Computed values

When chalcopyrite-type CuPN2 is calculated with DFT-r2SCAN, the minimum P–N interatomic distance is 1.65 angstrom and the minimum Cu–N interatomic distance is 2.09 angstrom.